Simulation summary

According to DD-r2SCAN, substitutional Sn complexed with the H interstitial (Sn_C–Hᵢ) in diamond (carbon) (net spin 0 μB at charge +1 and 1 μB at charge 0) (remark: the pair isn't bound at some charges; other motions may carry the capture; one vibration describes it poorly; such barriers missed their lab check, and real ones can be far lower) has a Marcus activation energy for hole capture by the defect in charge state 0 of 0.47 eV.
According to DFT (r2SCAN), a substitutional Pt impurity at the Al site (Pt_Al) in corundum (aluminum oxide) (net spin 0 μB at charge +1 and 1 μB at charge 0) (remark: the carrier changes its orbital on the way; such barriers missed their lab check, and real ones can be far lower) has an electron capture barrier from Marcus theory (initial charge state +1) of 0.82 eV, a classical hole capture barrier at charge 0 from the configuration coordinate diagram of 0.75 eV and a Marcus activation energy for hole capture by the defect in charge state 0 of 0.55 eV.